aqueous cleavage of the Si-O bond of Si(OH)2-O in the ring Si(OH)2O(SiH2O)4 (a cluster model of SiO2) by water (helped by H3PO4), extra explicit waters: 3, etchant: 1 M, mechanism: associative
functional: LC-ωPBE-D3(BJ)/SMD//B3LYP-D4
remark: this method missed its lab check
activation free energy at 25 °C (largest rise from the reactants or any earlier minimum): 83.3 kJ mol⁻¹
common logarithm of the transition-state theory (TST) rate per bond per second in 1 molar etchant at 25 °C: -1.8

the aqueous cleavage of the Ga-O bond of GaF2(H2O)-OGa(OH)2(H2O) (a cluster model of Ga2O3) by HF2⁻, 3 further explicit waters, etchant at 1 mol/L, a path on which the metal first binds the new group
functional: r2SCAN-D4/SMD//B3LYP-D4
remark: this method missed its lab check; the metal has fewer neighbors than in many solids, so may react far more easily than its film; the metal may hold too few waters; ωB97M-V's barriers on metals are below measured ones; forms with a further bridge, which can be much lower, were left out
activation free energy at 25 °C (largest rise from the reactants or any earlier minimum): 31.3 kJ mol⁻¹
common logarithm of the transition-state theory (TST) rate per bond per second in 1 molar etchant at 25 °C: 7.3

Al-Sb bond breaking by OH⁻(aq) in AlSb modeled as an Al(OH)2(H2O)-SbH2 cluster, with 3 extra water molecules treated explicitly, 1 mol L⁻¹ etchant, via hydrolysis
functional: ωB97M-V/SMD//B3LYP-D4
remark: this method missed its lab check; the metal has fewer neighbors than in many solids, so may react far more easily than its film; the metal may hold too few waters; ωB97M-V's barriers on metals are below measured ones
activation free energy at 25 °C (largest rise from the reactants or any earlier minimum): 10.7 kJ mol⁻¹
common logarithm of the transition-state theory (TST) rate per bond per second in 1 molar etchant at 25 °C: 10.9

aqueous cleavage of the Si-N bond of Si(NH2)3-NH2 (a cluster model of silicon nitride) by acetic acid, explicit solvation by 3 further H2O, 1 mol dm⁻³ etchant, associative mechanism as an alternative to the lowest route found
functional: ωB97M-V/C-PCM//B3LYP-D4
remark: this method missed its lab check; ωB97M-V's Si-N barriers are far below those from measured etch rates
activation free energy at 25 °C (largest rise from the reactants or any earlier minimum): 37.5 kJ mol⁻¹

aqueous cleavage of the Si-Cl bond of Si(OSiH3)2(OH)-Cl (a cluster model of SiO2 with leftover Cl) by water (helped by HF), extra explicit waters: 3, etchant: 1 M, mechanism: associative
functional: ωB97M-V/C-PCM//B3LYP-D4
remark: this method missed its lab check
activation free energy at 25 °C (largest rise from the reactants or any earlier minimum): 55.0 kJ mol⁻¹
common logarithm of the transition-state theory (TST) rate per bond per second in 1 molar etchant at 25 °C: 3.2

NbO(OH)2-NHNbO(OH)2 + H2O2 reaction (aq, Nb–N cleavage, O–O retained, cluster model of oxidized Nb nitride surface), explicit solvation by 3 further H2O, 1 mol dm⁻³ etchant, mechanism in which the metal first coordinates the new ligand
functional: LC-ωPBE-D3(BJ)/SMD//B3LYP-D4
remark: this method missed its lab check; rough, as its top isn't a saddle; the metal has fewer neighbors than in many solids, so may react far more easily than its film; the metal may hold too few waters; ωB97M-V's barriers on metals are below measured ones; forms with a further bridge, which can be much lower, were left out
ΔG‡ at 25 °C (maximum rise in G from the reactants or any prior on- or off-path minimum): 39.9 kJ mol⁻¹
common logarithm of the transition-state theory (TST) rate per bond per second in 1 molar etchant at 25 °C: 5.8

aqueous cleavage of the Si-O bond of Si(OH)2-O in the ring Si(OH)2O(Si(OH)2O)3 (a cluster model of SiO2) by water, +3 explicit H2O, pure H2O, associative, not the lowest path found
functional: PBE0-D3(BJ)/SMD//B3LYP-D4
remark: this method missed its lab check
activation free energy at 25 °C (largest rise from the reactants or any earlier minimum): 86.8 kJ mol⁻¹

Si-N bond-breaking reaction in wet etching of silicon nitride by aqueous F⁻ (cluster model SiF3-NHSiH3), extra explicit waters: 3, etchant: 1 M, mechanism: associative
functional: ωB97M-V/SMD//B3LYP-D4
remark: this method missed its lab check; ωB97M-V's Si-N barriers are far below those from measured etch rates
activation free energy at 25 °C (largest rise from the reactants or any earlier minimum): 49.8 kJ mol⁻¹
common logarithm of the transition-state theory (TST) rate per bond per second in 1 molar etchant at 25 °C: 4.1

SiH2(OH)-Si(SiH3)(GeH3)2 + H2O2 reaction in water (Si-Si bond oxidation, SiGe cluster model), 3 additional explicit waters, etchant concentration 1 mol L⁻¹, via a stepwise oxidation mechanism, not the lowest route located
functional: LC-ωPBE-D3(BJ)/SMD//B3LYP-D4
remark: this method missed its lab check
activation free energy at 25 °C (largest rise from the reactants or any earlier minimum): 109.8 kJ mol⁻¹

the aqueous cleavage of the Si-Si bond of SiF-Si at a corner of a ten-atom cage cut from silicon and capped with H, as on a (111) face (a cluster model of silicon) by water, 3 further explicit waters, in pure water, associative path
functional: PBE0-D3(BJ)/SMD//B3LYP-D4
remark: this method missed its lab check; a lower path may exist
activation free energy at 25 °C (largest rise from the reactants or any earlier minimum): 105.7 kJ mol⁻¹
log10 k (Eyring, per bond, k in s⁻¹, 25 °C, pure water): -5.7

the aqueous cleavage of the Hf-O bond of Hf(OH)3-OY(OH)2(H2O) (a cluster model of doped or mixed HfO2) by F⁻, 3 further explicit waters, etchant at 1 mol/L, a path on which the metal first binds the new group
functional: PBE0-D3(BJ)/SMD//B3LYP-D4
remark: this method missed its lab check; the metal has fewer neighbors than in many solids, so may react far more easily than its film; the metal may hold too few waters; ωB97M-V's barriers on metals are below measured ones; forms with a further bridge, which can be much lower, were left out
activation free energy at 25 °C (largest rise from the reactants or any earlier minimum): 50.5 kJ mol⁻¹
common logarithm of the transition-state theory (TST) rate per bond per second in 1 molar etchant at 25 °C: 3.9

acid hydrolysis of the In–O bond in the In2O3 cluster model InF2(H2O)-OIn(OH)2(H2O) by aqueous H3O⁺, with 3 extra water molecules treated explicitly, 1 mol L⁻¹ etchant, via hydrolysis
functional: PBE0-D3(BJ)/SMD//B3LYP-D4
remark: this method missed its lab check; the metal has fewer neighbors than in many solids, so may react far more easily than its film; the metal may hold too few waters; ωB97M-V's barriers on metals are below measured ones; forms with a further bridge, which can be much lower, were left out
activation free energy at 25 °C (largest rise from the reactants or any earlier minimum): 43.4 kJ mol⁻¹
common logarithm of the transition-state theory (TST) rate per bond per second in 1 molar etchant at 25 °C: 5.2